## Al substituting for In, with H added, near the a-HfO2/a-In3GaZn2O8 interface, 3.3 Å deep in a-In3GaZn2O8, measured from interface 1
HISS results
remark: one site in one model; shallow levels aren't counted; includes a wider rearrangement of the stack; its depth differs with its charge
stable charge with the Fermi level at the VBM of amorphous In3GaZn2O8: 3 e
stable charge with the Fermi level at the CBM of amorphous In3GaZn2O8: 1 e

## an O vacancy with added N near the interface of amorphous Al2O3 on amorphous In3GaZn2O8, 0.4 Å into the amorphous Al2O3 from interface 2
HSE06 results
remark: one site in one model; shallow levels aren't counted; includes a wider rearrangement of the stack
stable charge with the Fermi level at the VBM of amorphous In3GaZn2O8: 4 e
stable charge with the Fermi level at the CBM of amorphous In3GaZn2O8: -1 e